Task: estimate the DFT-r2SCAN result for Ca₆Ag₅Ge (space group #65).
Answer: ΔH_f -0.4 eV atom⁻¹

Q: What does DFT-r2SCAN give for CaIn₆Bi (space group #65)?
A: The ΔH_f is -0.2 eV atom⁻¹.